{"formula": "Ir₃Ti₅", "sg": "P4/mmm, #123", "xc": "HSE06", "DOS within ~0.2 eV of EF [states/eV per atom]": 0.281}
{"formula": "Nb₂S₅", "sg": "C2/c, #15", "xc": "LDA", "remark": "doubtful: it includes the strain energy of another functional's geometry", "formation energy per atom [eV/atom]": -0.89}
{"formula": "AlRh₂Ti", "sg": "P4/mmm, #123", "xc": "HSE06", "DOS within ~0.2 eV of EF [states/eV per atom]": 0.382, "average Fermi velocity [10⁵ m/s]": 5.239}
{"formula": "FeRh2In", "sg": "R-3m", "case": "+2% biaxial strain in the (0001) plane", "xc": "mBEEF", "remark": "not the ground state", "DOS within ~0.4 eV of EF [states/eV per atom]": 0.659, "largest local magnetic moment (spin contribution) [μB]": 3.510}
{"formula": "NiIrBa₂O₆", "sg": "Fm3̄m, #225", "xc": "r2SCAN", "modulus of rigidity (Hill average) [GPa]": 76.12, "isotropic Young's modulus in the Voigt–Reuss–Hill (VRH) scheme [GPa]": 194.2, "largest local magnetic moment (spin contribution) [μB]": 1.763, "polycrystalline Poisson's ratio ν (Hill average)": 0.276, "polycrystalline longitudinal sound velocity [km s⁻¹]": 5.559, "transverse acoustic velocity vT in polycrystalline form [km s⁻¹]": 3.093}
{"formula": "gamma-FeSi₂", "case": "(111)-plane biaxial strain: +0.5%", "xc": "HSEsol", "remark": "without LO-TO splitting", "highest Γ-point phonon frequency [cm^-1]": 336}
{"formula": "Tl₅CuY", "sg": "P4/mmm, #123", "xc": "LDA", "volume [A^3/atom]": 23.7}
{"formula": "MgCaLi₂Br₄Cl₂", "sg": "P1, #1", "case": "uniaxial [010] strain of -1%", "xc": "LDA", "theoretical minimum direct energy gap [eV]": 4.335}
{"formula": "Hf₂Ba₃S₇", "sg": "I4/mmm, #139", "xc": "PBEsol", "harmonic mean of the directional hole effective masses [m_e]": 0.764, "modulus of rigidity (Hill average) [GPa]": 34.84, "isotropic Young's modulus in the Voigt–Reuss–Hill (VRH) scheme [GPa]": 89.22, "elastic stiffness c11 [GPa]": 145.9, "elastic stiffness c12 [GPa]": 28.17}
{"formula": "Mg2Mn5STe6", "sg": "R3m", "case": "on the lattice of Mg2Zn5STe6", "xc": "PET-OMat-S (machine-learned potential)", "min. optical phonon freq. at Γ (imag. as negative) [cm^-1]": 13.35}
{"formula": "Sn₂InPtBa", "sg": "Imm2, #44", "case": "+1.6% (001) biaxial strain, out-of-plane dimension fixed", "xc": "PET-OMAD-S (machine-learned potential)", "ΔE vs. the undeformed cell [meV per atom]": 5.283, "mean in-plane normal stress in the tension-positive convention [GPa]": 1.971}
{"formula": "ordered Hf₀.₅Ti₀.₅Au", "sg": "P4mm, #99", "xc": "PBEsol", "volume [A^3/atom]": 17.6}
{"formula": "2H-WTe2", "sg": "P63/mmc", "case": "+0.8% biaxial strain in the (0001) plane", "xc": "mBJ", "theoretical energy gap [eV]": 0.94, "experiment": "WTe2 (1T', 6-layer polytype): band gap = 0.06 eV (quantum spin Hall monolayer on bilayer graphene/6H-SiC, ARPES)"}
{"formula": "Al₂InNP₂", "sg": "Imm2, #44", "case": "+3% (001) biaxial strain, out-of-plane dimension fixed", "xc": "PBEsol", "ΔE vs. the undeformed cell [meV per atom]": 20.69, "mean in-plane normal stress in the tension-positive convention [GPa]": 5.832}
{"formula": "Ni₂CaSiAs", "sg": "I4mm, #107", "xc": "r2SCAN", "ρ [g cm⁻³]": 5.551, "mean nearest-neighbour distance [angstrom]": 2.455, "lattice constant a [angstrom]": 3.994, "lattice parameter c [angstrom]": 9.770, "mean distance between the nickel site and the 4 closest atoms [angstrom]": 2.323}
{"formula": "MgY2Co2", "sg": "Immm", "case": "at 1.5 GPa", "xc": "r2SCAN+SOC", "volume [A^3/atom]": 19.2}
{"formula": "SnSi9", "sg": "Imm2", "xc": "PBEsol", "remark": "doubtful: the gap is so narrow that the bands may be crossed or inverted", "theoretical energy gap [eV]": 0.10}
{"formula": "CsBrF₂", "sg": "R3̄m, #166", "case": "(0001)-plane biaxial strain: -1.5%", "xc": "r2SCAN+D3(BJ)", "volume [A^3/atom]": 22.5}
{"formula": "AlYLaMg", "sg": "F4̄3m, #216", "xc": "PBEsol", "elastic stiffness c44 [GPa]": 52.53, "Drude ħω_p (rms average over x, y and z) [eV]": 2.353, "⟨ρλ⟩ (orientational average) [10⁻¹⁶ Ω m²]": 26.05, "polycrystalline Poisson's ratio ν (Hill average)": 0.236, "polycrystalline longitudinal sound velocity [km s⁻¹]": 4.596, "transverse acoustic velocity vT in polycrystalline form [km s⁻¹]": 2.701}
{"formula": "In₂Mg₃O₆", "sg": "R3m, #160", "xc": "evGW0@r2SCAN", "theoretical minimum direct energy gap [eV]": 3.405}
{"formula": "Mg2Cd3S3Se2", "sg": "R3m", "xc": "MACE-MPA-0 (machine-learned potential)", "formation energy per atom [eV/atom]": -0.92}
{"formula": "Al₂Sr₃S₆", "sg": "I4/mmm, #139", "xc": "PBEsol", "min. optical phonon freq. at Γ (imag. as negative) [cm^-1]": 49.34}
{"formula": "ZnCd₂SSe₂", "sg": "P3m1, #156", "xc": "MACE-MPA-0 (machine-learned potential)", "min. optical phonon freq. at Γ (imag. as negative) [cm^-1]": 31.37}
{"formula": "Nb2Zn", "sg": "P4/nmm", "xc": "r2SCAN", "ρ0 × λ (∥ c) [10⁻¹⁶ Ω m²]": 16.87}